Compound  Space group  Functional  D(E) averaged from about 0.4 eV below to about 0.4 eV above EF [states/eV per atom]
Nb₆WPt  I4/mmm  HSE  0.599